With RPBE ΔSCF on r²SCAN+rVV10 geometries, we obtain for a surface Ta atom (bonded to 3 N, and to N of the adsorbate; 0.1 Å above the adsorbate-free surface's top heavy atom) beside reacted SiMe2(NMe2)2 (split into C4H12NSi (on Ta) and C2H6N (on Ta)) on bare θ-TaN(0001), ending in Ta (coverage 1.12 per nm²) (remark: its lab check passed, but had no case like this; the surface is metastable, as it has a lower form; other products may be lower) a Ta 4f7/2 core-level shift with respect to the substrate line of -0.68 eV.
Calculations on a Ta atom (bonded to 5 Cl, and to F of the surface) of intact adsorbed TaCl5 on β-Si3N4 (0001) surface holding 6.0 F atoms and 6.0 NH species per nm² (adsorbed at an areal density of 0.67/nm²) with r²SCAN ΔSCF on r²SCAN+rVV10 geometries (remark: not checked against measurements; less sure, as electrons probably drifted into a level that the hole pulls down; less sure for a transition metal in a compound) yield a Ta 4f7/2 chemical shift referenced to the tantalum atom bonded to 5 Cl in the free TaCl5 molecule of -1.02 eV and a final-state term of ΔBE(Ta 4f7/2) vs. gas-phase TaCl5 (reference Ta bonded to 5 Cl) of -0.95 eV.
With HSE06 ΔSCF on r²SCAN+rVV10 geometries, we obtain for a Ta atom (in C6H18N3Ta; bonded to 3 N, and to 3 O of the surface) of the adsorbed product of the step O-H* + O-Ta(NMe2)4* → (O)2Ta(NMe2)3* + HNMe2 (earlier: Ta(NMe2)5 binds at O-H and loses NMe2 as HNMe2) on hydroxylated hexagonal La2O3(0001), with 10.0 OH per nm² (coverage 0.83 per nm²) (remark: not checked against measurements; one of several forms of this termination; the surface is metastable, as it has a lower form; the product may have lower forms; a little less sure, as it converged slowly; less sure for a transition metal in a compound) a chemical shift of the Ta 4f7/2 binding energy relative to Ta bonded to 5 N in gaseous Ta(NMe2)5 of -1.21 eV.
Calculations on a Ta atom (bonded to 4 N, and to Ir of the surface) of intact adsorbed Ta(NtBu)(NEt2)3 on bare Ir(111) (coverage 0.63 per nm²) with PBEsol ΔSCF on r²SCAN+rVV10 geometries (remark: not checked against measurements; less sure for a transition metal in a compound) yield a core-level Ta 4f7/2 binding-energy shift (relative to Ta bonded to 4 N in gaseous Ta(NtBu)(NEt2)3, after adding the adsorbate-free surface's work function) of 0.78 eV.
Calculations on a Ta atom (bonded to 4 N, and to O of the surface) of intact adsorbed Ta(NtBu)(NEt2)3 on amorphous Al2O3 surface at a coverage of 7.2 OH per nm² (adsorbed at an areal density of 0.45/nm²) with PBEsol ΔSCF on r²SCAN+rVV10 geometries (remark: not checked against measurements; one small patch, and a learned potential made the glass; the surface is metastable, as it has a lower form; at best metastable, as a reacted form is lower; less sure for a transition metal in a compound) yield a core-level Ta 4f7/2 binding-energy shift (relative to Ta bonded to 4 N in gaseous Ta(NtBu)(NEt2)3) of -0.15 eV.
With PBEsol ΔSCF on r²SCAN+rVV10 geometries, we obtain for a Ta atom (bonded to 5 Cl, and to 3 W of the surface) of intact adsorbed TaCl5 on W(110) (clean surface) (adsorbed at an areal density of 0.88/nm²) (remark: not checked against measurements; partly dissociated, with a bond stretched by over 18%; at best metastable, as a reacted form is lower; less sure for a transition metal in a compound) a Ta 4f7/2 BE shift from Ta with 5 bonded Cl neighbors in TaCl5 vapor (WF of the adsorbate-free surface added) of -4.71 eV.
Calculations on a Ta atom (in F4Ta; bonded to 4 F, and to 3 O of the surface) of reacted TaF5 (split into F4Ta (on Hf and O) and F (on Hf)) on HfO2(-111) (monoclinic, clean surface) (adsorbed at an areal density of 0.76/nm²) with PBEsol ΔSCF on r²SCAN+rVV10 geometries (remark: not checked against measurements; other products may be lower; less sure for a transition metal in a compound) yield a Ta 4f7/2 chemical shift referenced to the tantalum atom bonded to 5 F in the free TaF5 molecule of -3.40 eV.
With r²SCAN ΔSCF on r²SCAN+rVV10 geometries, we obtain for a surface Ta atom (bonded to 6 O, and to O of the adsorbate; 3.7 Å below the adsorbate-free surface's top heavy atom) beside the adsorbed product of the step O-Hf(C5H5)(NMe2)2* + H2O → O-Hf(C5H5)(NMe2)(OH)* + HNMe2 (earlier: HfCp(NMe2)3 binds at O-H and loses NMe2 as HNMe2) on amorphous Ta2O5 with 4.7 OH per nm² (coverage 0.79 per nm²) (remark: its lab check passed, but had no case like this; one small patch, and a learned potential made the glass; the surface is metastable, as it has a lower form; the product may have lower forms; less sure for a transition metal in a compound) a Ta 4f7/2 core-level shift with respect to the substrate line of -0.08 eV, a Ta 4f7/2 XPS shift due to initial-state effects, measured from the substrate's own peak of -0.03 eV and a final-state (screening) contribution to the Ta 4f7/2 binding energy shift from the substrate line of -0.05 eV.